When tetragonal CrCo4Ni in P4/mmm, No. 123 is calculated with r²SCAN, the wavelength (dip in reflectance) is 520 nm and the reflectance (dip in reflectance) is 62 %.
We ran r²SCAN on orthorhombic Ca2Al3Si4 in Cmc21, No. 36 and found that its wavelength (dip in reflectance) is 400 nm and its reflectance (dip in reflectance) is 62 %.
We ran r²SCAN on tetragonal AgZn6Al in P4/mmm, No. 123 and found that its wavelength (dip in reflectance) is 440 nm and its reflectance (dip in reflectance) is 74 %.
When orthorhombic Ca3Au4Al4 in Immm, No. 71 is calculated with r²SCAN, the wavelength (dip in reflectance) is 420 nm and the reflectance (dip in reflectance) is 46 %.
We ran r²SCAN on ScZrFeNi in F-43m and found that its wavelength (dip in reflectance) is 430 nm and its reflectance (dip in reflectance) is 43 %.
When orthorhombic Mg2Cu2Zn in Immm, No. 71 is calculated with r²SCAN, the wavelength (dip in reflectance) is 510 nm and the reflectance (dip in reflectance) is 66 %.
We ran r²SCAN on La2NSe in R3m and found that its wavelength (dip in reflectance) is 600 nm and its reflectance (dip in reflectance) is 18 %.
We ran r2SCAN+rVV10 on monoclinic La4SiAsSe2 in P2/m, No. 10 and found that its wavelength (dip in reflectance) is 600 nm and its reflectance (dip in reflectance) is 26 %.
We ran r²SCAN on TaNb3Ga2B2 in P3m1 and found that its wavelength (dip in reflectance) is 520 nm and its reflectance (dip in reflectance) is 45 %.
When tetragonal La2Ni4PdSb3 in P-4m2, No. 115 is calculated with r²SCAN, the wavelength (dip in reflectance) is 390 nm and the reflectance (dip in reflectance) is 35 %.
When monoclinic HfPdAg in C2/m, No. 12 is calculated with r²SCAN, the wavelength (dip in reflectance) is 740 nm and the reflectance (dip in reflectance) is 37 %.
When HfRhCuIn in F-43m is calculated with r²SCAN, the wavelength (dip in reflectance) is 580 nm and the reflectance (dip in reflectance) is 34 %.